PBEsol predicts that the S_As defect (site 3 of 4) in trigonal InAl2As2Sb in P3m1 (1 of 12 replaced) has a calculated occupied-unoccupied gap of 0.000 eV.